DFT results

Task: estimate the r²SCAN result for Ruddlesden–Popper Ca3Mn2O7 in Cmc2_1, no. 36 (remark: not the ground state).
Answer: maximum local spin moment 2.585 μ_B

Q: What does r²SCAN give for HfZr3Ti4Mn4Ru4 in P-43m, no. 215 (remark: doubtful)?
A: The enthalpy of formation is -0.36 eV per atom.

Task: estimate the EV93 result for Sr5InAl8 in R-3m, no. 166.
Answer: DOS within ~0.4 eV of E_F 0.449 states/eV per atom

Task: estimate the HSE06 result for neutral Ti_Na in Na2Ti6O13 in C2/m, no. 12 (42-atom supercell).
Answer: theoretical width of the largest electronic gap close to E_F 2.908 eV, theoretical occupied-unoccupied gap 0.421 eV, M_tot per cell 3 μ_B and maximum local spin moment 1.355 μ_B
Experimentally, undoped Na2Ti6O13 (C2/m) has a band gap of 3.5 eV (powder).

Q: What does GGA-PBEsol give for Zn2WMoN4 in P-6m2, no. 187?
A: The volume is 9.7 A^3/atom.

Q: What does LDA+U give for Ga_Zn in CuZn2P2O8 in P-1, no. 2 (1/4 substitution)?
A: The M_tot per cell is 1 μ_B and the maximum local spin moment is 0.407 μ_B.

Task: estimate the HSE06 result for Hf_V in tetragonal zircon BiVO4 (25% Hf substitution) (remark: doubtful).
Answer: M_tot per cell 0.250 μ_B and maximum local spin moment 0.030 μ_B

Task: estimate the r²SCAN result for a (100)-oriented surface of Ca4FeO5 in I4/m, no. 87 (7.3 Å thick film).
Answer: VBM depth below vacuum 1.59 eV

Task: estimate the r²SCAN result for neutral v_C in Si3C in Cmcm, no. 63 (32-site supercell, μ_C at the C-rich limit).
Answer: defect formation energy 1.13 eV

Q: What does r²SCAN give for neutral v_Cu in Zr4NiCu in P4/mcc, no. 124 (24-atom supercell)?
A: The DOS within ~0.4 eV of E_F is 1.107 states/eV per atom.

Task: estimate the HSE06 result for Hf10Ge7 in P-31m.
Answer: DOS within ~0.4 eV of E_F 0.409 states/eV per atom

Q: What does r²SCAN give for Hf3Ti5Co4Au4 in Cm, no. 8?
A: The volume is 16.2 A^3/atom.

Q: What does HSE06 give for a (101)-oriented surface of Ti3Sb in I4/mcm, no. 140 (9.3 Å thick film) (remark: doubtful: it includes the strain energy of another functional's geometry)?
A: The surface energy σ is 1.57 J m-2.

Task: estimate the r²SCAN result for I substituting for Se (next to 3 Hf) in Hf3TiSe6Te2 in P2/m (1 in 24) (remark: doubtful: it includes the strain energy of another functional's geometry).
Answer: energy of substitution 0.60 eV

Task: estimate the GGA-PBEsol result for a (100)-oriented surface of TiCo5 in Cmmm, no. 65 (7.0 Å thick film) (remark: doubtful).
Answer: magnetic moment per atom 1.03 Bohr magnetons per atom

Q: What does HSE06 give for a (100)-oriented surface of Sc2Te3 in Fddd, no. 70 (8.1 Å thick film)?
A: The EA is 4.13 eV.

Task: estimate the GGA-PBEsol result for a (10-11)-oriented surface of Fe3Ga2 in R-3m, no. 166 (13.5 Å thick film).
Answer: DOS within ~0.2 eV of E_F 0.751 states/eV per atom, near-E_F spin polarization -28.49 % and maximum local spin moment 2.668 μ_B

Q: What does HSE06 give for Cl_Se in Ti5Se4 in I4/m, no. 87 (1/12 substitution)?
A: The energy of substitution is 0.93 eV.

Q: What does optPBE-vdW give for a (10-10)-oriented surface of Y6RuGa2 in P-62m, no. 189 (13.4 Å thick film) (remark: doubtful: it includes the strain energy of another functional's geometry)?
A: The surface energy σ is 1.09 J m-2.

Q: What does MACE-MPA-0 (machine-learned potential) give for Mn2CoPd8 in C2/m, no. 12?
A: The θ_D^el is 308.9 K.

Q: What does GGA-PBEsol give for neutral v_Y (site 1 of 2) in Y2Sc3InN6 in Pm, no. 6 (24-atom supercell, elemental reference states) (remark: doubtful)?
A: The defect formation energy is 9.22 eV.

Q: What does SevenNet-l3i5 (machine-learned potential) give for a neutral Nb vacancy in Nb2CrIr9 in P4/mmm (48-atom cell, from the pure elements)?
A: The defect formation energy is 3.25 eV.

Q: What does HSE06 give for the (10-10) surface of NiAuIn2 in P-3m1 (3.6 Å film)?
A: The DOS within ~0.2 eV of E_F is 0.454 states/eV per atom.

Q: What does optB86b-vdW give for a (110)-oriented surface of MgRuNiGa in F-43m, no. 216 (10.5 Å thick film)?
A: The vacuum work function is 4.47 eV.

Task: estimate the r²SCAN result for a neutral Ni vacancy (site 4 of 7) in V2Ni13 in P-1 (30-atom cell).
Answer: DOS within ~0.4 eV of E_F 1.229 states/eV per atom

Task: estimate the r²SCAN+SOC result for a (110)-oriented surface of Sc5Si2Te2 in Cmce, no. 64 (12.9 Å thick film).
Answer: theoretical bandgap 0.00 eV

Q: What does GGA-PBEsol give for Zn substituting for Si (9-fold site) in Ta5Si3 in Fmmm (1 in 12)?
A: The DOS within ~0.4 eV of E_F is 0.306 states/eV per atom.

Q: What does rev-vdW-DF2 give for P_Se (site 1 of 5) in TaW3Se5Te3 in P3m1, no. 156 (1/15 substitution)?
A: The DOS within ~0.4 eV of E_F is 0.343 states/eV per atom.

Q: What does GGA-PBEsol give for neutral Co_Si (3-fold site) in Co2Hf3Si4 in C2/m, no. 12 (27-atom supercell, elemental reference states)?
A: The defect formation energy is 0.43 eV.

Task: estimate the r²SCAN result for F_B in CrB-type NiB (1/12 substitution).
Answer: unit-cell parameter a 2.903 Å, b-axis length 7.504 Å, c 2.988 Å, mean distance between the dopant and its 2 nearest neighbours 2.068 Å and relative change in volume per atom 3.046 %

Task: estimate the LDA result for Pb_Al (3-fold site) in D011 NiAl3 (1/24 substitution) (remark: doubtful: it includes the strain energy of another functional's geometry).
Answer: energy of substitution 2.11 eV

Q: What does r²SCAN give for a (001)-oriented surface of AgCuF3 in Pnma, no. 62 (11.0 Å thick film) (remark: doubtful)?
A: The surface energy σ is 0.36 J m-2.